Simulation summary

DFT (r2SCAN) run on ordered Ag2Se0.5Te0.5 (Pc), at 1 gigapascals finished: volume per atom = 21.4 Å³ per atom
DFT (LDA) run on Sc3In2Ga3 (P-6m2) finished: formation enthalpy = -0.38 eV per atom
MACE-MPA-0 (machine-learned potential) run on NbMo3S6Se2 (Pm) (remark: doubtful: it includes the strain energy of another functional's geometry) finished: formation enthalpy = -0.84 eV per atom
PET-OMat-S (machine-learned potential) run on CoPtCu (I4mm) (remark: without LO-TO splitting) finished: maximum zone-center phonon frequency (no LO-TO splitting) = 249 cm-1